Calculations on chalcopyrite MgSiAs2 [I-42d] with a photovoltaic cell's simulation (drift-diffusion, with HSE06's gap and AMSET on r²SCAN's bands) yield a PCE under a 520 nm laser of 7.3 %, a fill factor under 520 nm laser illumination of 70 %, an Isc per watt of incident laser power at 520 nm of 89 mA/W and a PV cell open circuit voltage under laser light (λ = 520 nm) of 1.17 V.

Calculations on TeSe2 [C2] with a photovoltaic cell's simulation (drift-diffusion, with HSE06's gap and AMSET on r²SCAN's bands) yield a PCE under a 520 nm laser of 24.1 %, a fill factor under 520 nm laser illumination of 79 %, an Isc per watt of incident laser power at 520 nm of 419 mA/W and a PV cell open circuit voltage under laser light (λ = 520 nm) of 0.73 V.

With a photovoltaic cell's simulation (drift-diffusion from r²SCAN+rVV10 and HSE06, with an input set by hand), we obtain for KCu2NbS4 [Ama2] (light: 520, lifetime: 1, gap: HSE06, bands: semilocal, shift: -0.53) (remark: with an input set by hand) a PCE under a 520 nm laser of 31.4 %, a PV cell open circuit voltage under laser light (λ = 520 nm) of 1.55 V, an Isc per watt of incident laser power at 520 nm of 305 mA/W and a fill factor under 520 nm laser illumination of 66 %.

With a photovoltaic cell's simulation (drift-diffusion, with HSE06's gap and AMSET on r²SCAN's bands), we obtain for ScGaTe3 [Cmc21] a PCE under a 520 nm laser of 10.1 %, a fill factor under 520 nm laser illumination of 67 %, an Isc per watt of incident laser power at 520 nm of 419 mA/W and a PV cell open circuit voltage under laser light (λ = 520 nm) of 0.36 V.

Calculations on stibnite-type bismuth sulfide (light: 520, lifetime: 1, gap: HSE06, bands: semilocal) with a photovoltaic cell's simulation (drift-diffusion, with HSE06's gap and AMSET on r²SCAN's bands) yield a PCE under a 520 nm laser of 36.7 %, a PV cell open circuit voltage under laser light (λ = 520 nm) of 1.06 V, an Isc per watt of incident laser power at 520 nm of 415 mA/W and a fill factor under 520 nm laser illumination of 83 %.

Calculations on Ga2GeSe [I-42d] with a photovoltaic cell's simulation (drift-diffusion, with HSE06's gap and AMSET on r²SCAN's bands) yield a PCE under a 520 nm laser of 30.5 %, a fill factor under 520 nm laser illumination of 82 %, an Isc per watt of incident laser power at 520 nm of 412 mA/W and a PV cell open circuit voltage under laser light (λ = 520 nm) of 0.90 V.